First-principles data

gaseous Al(NMe2), name: (dimethylamido)aluminium by ωB97M-V//ωB97X-D3(BJ) -> E(cation, optimized) − E(cation, neutral geometry) -0.52 eV